Task: estimate the r2SCAN result for an O atom (bonded to 2 In and 1 Ga; to 1 In and 2 Ga without the defect; 1.51 Å from the defect) at an O vacancy (charge +2; the missing O was bonded to 1 In and 2 Ga; nearest metals Ga at 2.1 Å, In at 2.1 Å, Ga at 2.6 Å, Ga at 3.0 Å and In at 3.5 Å) in amorphous In-Ga-Zn-O (In:Ga:Zn = 1:4:1) (remark: not checked against measurements; a learned potential made the glass; without the cell's charged background, about 0.2 eV higher per unit of positive charge; with the core hole its sign may differ).
Answer: initial-state O 1s core-level binding energy shift relative to the O average in the defect-free film -0.18 eV and initial-state O 1s core-level shift (CLS) from the same atom's binding energy in the pristine structure 0.04 eV

Q: What does RPBE//rev-vdW-DF2 give for the reaction SiH* → H* + Si* on Si/Ti-terminated Ti5Si3(0001) (remark: the program warned about an electronic state; the barrier may be too low, as DFT didn't follow the whole path)?
A: The activation energy from the adsorbed reactant is 0.26 eV.